First-principles data

## aqueous [Pb(NH3)2(H2O)3]²⁺ ion, square-pyramidal, spin multiplicity 1
B3LYP-D4/C-PCM with 12 explicit outer waters results
average Pb–N(NH₃) bond distance: 2.498 Å
average Pb–Ow bond distance: 2.682 Å
no. of H-bonds donated to outer H₂O: 8
number of HOH···solute hydrogen bonds from the outer waters: 1